DFT-r2SCAN predicts that a neutral Bi-on-Ti antisite (Bi_Ti) (site 2 of 2) in BiInN2Ti4 (space group P-6m2, No. 187) (32 atoms/cell) has a mean radial displacement of the defect's first coordination shell (positive outward) of 0.265 Å and a maximum atomic displacement in the host lattice of 0.277 Å. DFT-r2SCAN predicts that a neutral Mg-on-In antisite (Mg_In) (next to 3 Ca and 6 Mg) in CaInMg (space group P31m, No. 157) (27 atoms/cell) has a mean radial displacement of the defect's first coordination shell (positive outward) of 0.056 Å and a maximum atomic displacement in the host lattice of 0.070 Å. DFT-r2SCAN gives a neutral Cu-site vacancy (V_Cu) (site 3 of 3) in Ag2CaCu9 (space group C2/m, No. 12) (36 atoms/cell) a mean radial displacement of the defect's first coordination shell (positive outward) of -0.034 Å and a maximum atomic displacement in the host lattice of 0.137 Å. DFT-r2SCAN gives a neutral N-site vacancy (V_N) (next to 6 Hf) in C5Hf6N2Ti (space group Cm, No. 8) (42 atoms/cell) a mean radial displacement of the defect's first coordination shell (positive outward) of 0.073 Å and a maximum atomic displacement in the host lattice of 0.086 Å. DFT-r2SCAN predicts that a neutral Ga vacancy in Zr2GaN (space group R3m) (28-atom cell) has a mean radial displacement of the defect's first coordination shell (positive outward) of 0.017 Å and a maximum atomic displacement in the host lattice of 0.112 Å. DFT-r2SCAN predicts that a neutral Mn-on-Fe antisite (Mn_Fe) in FeMnO6Sr2 (space group P4/mmm, No. 123) (40 atoms/cell) has a mean radial displacement of the defect's first coordination shell (positive outward) of 0.003 Å and a maximum atomic displacement in the host lattice of 0.011 Å. DFT-r2SCAN gives a neutral Ta-site vacancy (V_Ta) (6-fold site) in C5SiTa4Zr2 (space group Pm, No. 6) (24 atoms/cell) a mean radial displacement of the defect's first coordination shell (positive outward) of 0.150 Å and a maximum atomic displacement in the host lattice of 0.341 Å. DFT-r2SCAN gives a neutral Zr-site vacancy (V_Zr) in AgCuZr (space group P-6m2, No. 187) (36 atoms/cell) a mean radial displacement of the defect's first coordination shell (positive outward) of -0.036 Å and a maximum atomic displacement in the host lattice of 0.174 Å. DFT-r2SCAN predicts that a neutral Ga-on-Zr antisite (Ga_Zr) (site 2 of 2) in CuGaZr (space group P-6m2, No. 187) (36 atoms/cell) has a mean radial displacement of the defect's first coordination shell (positive outward) of -0.025 Å and a maximum atomic displacement in the host lattice of 0.107 Å. DFT-r2SCAN gives a neutral Tl-on-Os antisite (Tl_Os) in O3OsTl (space group R-3, No. 148) (40 atoms/cell) a mean radial displacement of the defect's first coordination shell (positive outward) of 0.293 Å and a maximum atomic displacement in the host lattice of 0.375 Å. DFT-r2SCAN predicts that a neutral O vacancy (site 1 of 2) in CdIn2SnO6 (space group R3) (30-atom cell) has a mean radial displacement of the defect's first coordination shell (positive outward) of -0.045 Å and a maximum atomic displacement in the host lattice of 0.219 Å. DFT-r2SCAN gives a neutral N vacancy (next to 1 In and 5 Y) in YScInN3 (space group P4/nmm) (48-atom cell) a mean radial displacement of the defect's first coordination shell (positive outward) of 0.040 Å and a maximum atomic displacement in the host lattice of 0.150 Å. rVV10 gives a neutral Ta-on-Mo antisite in TiMo2TaS8 (space group P-6m2) (36-atom cell) a mean radial displacement of the defect's first coordination shell (positive outward) of 0.029 Å and a maximum atomic displacement in the host lattice of 0.032 Å. DFT-r2SCAN predicts that a neutral Li-site vacancy (V_Li) (site 1 of 2) in Cs2GaLi3O4 (space group Ibam, No. 72) (40 atoms/cell) has a mean radial displacement of the defect's first coordination shell (positive outward) of 0.173 Å and a maximum atomic displacement in the host lattice of 0.210 Å. DFT-r2SCAN predicts that a neutral Sb-on-Co antisite (Sb_Co) in filled skutterudite Co4Sb12Sn (34 atoms/cell) has a mean radial displacement of the defect's first coordination shell (positive outward) of 0.306 Å and a maximum atomic displacement in the host lattice of 0.324 Å. DFT-r2SCAN gives a neutral Mg-on-Hf antisite in MgHf2Pd9 (space group P4/mmm) (24-atom cell) a mean radial displacement of the defect's first coordination shell (positive outward) of 0.006 Å and a maximum atomic displacement in the host lattice of 0.058 Å.